Formula, Symmetry, System, Theory, Remark, Result
SiH₄* → SiH₃* + H* on Mo(110), -, -, RPBE//rev-vdW-DF2, it probably has a faster way to split; no saddle was found on the path, energy of the proposed path's top above the adsorbed reactant 0.00 eV; energy of the proposed path's top relative to the gas-phase reactant -1.83 eV
C, Fd-3m, "In on C's site, in its lowest form at each charge", r2SCAN meta-GGA, -, lowest principal value of the elastic dipole (positive if it expands the crystal) (charge 0) 38.9 eV; middle principal value of the elastic dipole (positive if it expands the crystal) (charge 0) 50.0 eV; highest principal value of the elastic dipole (positive if it expands the crystal) (charge 0) 50.0 eV
a-InGaZnO₄ cooled at a rate of 270 × 10¹² K/s, -, "In atom (bonded to 5 O; 3.85 Å from the defect) at interstitial H (charge -1; as H on metal; nearest metals Ga at 1.6 Å, Zn at 2.3 Å, Zn at 2.5 Å, In at 3.1 Å and Ga at 3.1 Å)", r2SCAN meta-GGA, "such values missed their lab check, which had only other elements; a learned potential made the glass; usually not the lowest form at this charge", quadrupole coupling C_Q of ¹¹⁵In -280 MHz; field-gradient asymmetry η 0.83
TiN(001)/wz-Al₀.₆₇Sc₀.₃₃N(0001)/TiN(001) stack in short circuit, -, "ferroelectric: 8 cation layers, single domain, ordering: zigzag minority-cation chains, electrodes: rock-salt TiN strained to the ferroelectric, interfaces: abrupt", RPBE on r2SCAN+rVV10 geometries, "the same calculation in r2SCAN+rVV10 missed its lab check; the electrode is strained by up to 5.6%; a band edge is near the Fermi level in r2SCAN+rVV10, so carriers may spill into the film; includes any change in the interface's bonding", change in the electron barrier on polarization switching (pointing away from the electrode minus toward it) 0.97 eV
a free-standing (100) film of 3 cation layers cut from polar orthorhombic (Pmn21) HfO2, -, "indexed on a 3.4 × 5.1 × 3.8 Å cell, bare", r2SCAN+rVV10, not checked against measurements; it may have no barrier to the lower form; only metastable, surface stress along the cell's 5.13 Å edge (positive if tensile) 0.53 N/m; surface stress perpendicular to the cell's 5.13 Å edge (positive if tensile) 3.96 N/m; magnitude of the shear surface stress along the cell's 5.13 Å edge 1.58 N/m
Si solute atom at the [11̄0]-axis Σ3 symmetric tilt CSL boundary on the (111) plane of bcc W, -, 1 solute atom per 0.70 nm², r2SCAN meta-GGA, not checked against measurements, free-surface segregation energy from a substitutional site in bulk W (negative if bound) (solute at its most stable site on either fracture surface) -2.16 eV
product complex of the vapor-phase ligand redistribution TaF₅ + Si₂H₆ → TaHF₄ + SiH₃SiH₂F, -, singlet spin state, ωB97X-D3(BJ), -, entropy at 298 K and 1 bar relative to the separated reactants -141.8 J/(mol K); total Hirshfeld charge on the first reactant's atoms -0.12 e
"strontium-doped Hf₀.₅Zr₀.₅O₂ in the polar Pca2_1 phase, Sr on 6.25% of cation sites with compensating V_O on 3.12% of O sites", -, "stress-free, Hf₁₅Zr₁₅Sr₂O₆₂ SQS supercell, one configuration", DFT-LDA, not checked against measurements, lattice constant a 5.219 Å; lattice constant b 5.002 Å; lattice constant c 5.063 Å
HfSi2, Cmcm, "off-center N on Si's site, the 4c Si site whose nearest neighbor is Si at 2.58 Å", DFT (PBEsol), not checked against measurements, "formation energy relative to that of N's most stable site (extreme Hf-rich limit, where a native defect costs no energy) 0.85 eV; formation energy relative to that of N's most stable site (extreme Si-rich limit, where a native defect costs no energy) 2.35 eV; formation energy relative to that of N's most stable site (chemical potentials midway between their two extremes) 1.02 eV"
(001)-oriented polar orthorhombic HfO₂ (space group Pca2_1) between short-circuited oxygen-terminated IrO₂(100) electrodes, -, "8 cation planes thick, rutile IrO2 strained to fit the film, abrupt single-domain model, polarization counted from cubic fluorite", LDA on r2SCAN+rVV10 geometries, the same calculation in r2SCAN+rVV10 missed its lab check; the electrode is strained by up to 5.1%; includes any change in the interface's bonding, change in the electron barrier on polarization switching (pointing away from the electrode minus toward it) 1.77 eV
diamond cubic Si, Fd3̄m, "complex formed by a F interstitial defect and substitutional Au, charge 0, spin 1, about Cs symmetry, nucleus: Si with 4 Si at 2.34 to 2.36 Å, 3.73 Å from the atom with the most spin, mean of 2 alike", r2SCAN on HSE06 geometries, the ground state is unsure; the isotropic part lacks core polarization, isotropic ²⁹Si hyperfine coupling a -17.4 MHz; axial ²⁹Si hyperfine coupling b (A∥ = a + 2b) -2.50 MHz
wurtzite Al0.67Sc0.33N with La on 8.33% of the cation sites, -, "(0001) film at +2% biaxial strain, one quasi-random Al28Sc16La4N48 cell", r2SCAN+rVV10, -, mean Born effective charge of Al (perpendicular to c) 2.68 e; mean Born effective charge of Al (along c) 2.78 e; mean Born effective charge of Sc (perpendicular to c) 3.02 e; mean Born effective charge of Sc (along c) 3.39 e; mean Born effective charge of La (perpendicular to c) 3.80 e; mean Born effective charge of La (along c) 3.76 e
gas-phase ion-pair formation e⁻ + styrene → Ph⁻ + C2H3⁺ + e⁻, -, -, r2SCAN-D4//ωB97X-D3(BJ), not checked against measurements, thermochemical threshold energy at 0 K 12.50 eV
clean Ru(0001) surface, -, "C atom (in C9H9O3Ru; bonded to O and Ru; one of 3 alike) of the adsorbed product of the step Ru(dmbd)(CO)3 → C9H9O3Ru* + H* (Ru(dmbd)(CO)3 dissociates at a C-H bond of one of the diene's methyls; dmbd = 2,3-dimethylbutadiene), adsorbed at a surface density of 0.99 × 10¹⁴ per cm²", r2SCAN+rVV10, the product may have lower forms, bond length C-O 1.14 Å; bond length C-Ru 1.90 Å; height above the adsorbate-free surface's top heavy atom 4.6 Å
clean GaN(10-10), -, "reaction Ga(CH3)3(g) → Ga(CH3)2* + CH3* (dissociative adsorption; Ga(CH3)2 goes to the N atom and CH3 to the Ga atom) at two top atoms that surface each other across a trough (bare Ga and bare N), 1.32 nm² cell", rev-vdW-DF2//r2SCAN+rVV10, not checked against measurements, adsorption energy before reaction (negative if bound) -1.35 eV; reaction energy (from the separated reactants to the product) -1.73 eV
gas-phase dissociative ionization e⁻ + SiHMe → SiH + CH3⁺ + 2 e⁻, -, -, CCSD(T)//ωB97X-D3(BJ), not checked against measurements, thermochemical threshold energy at 0 K 12.91 eV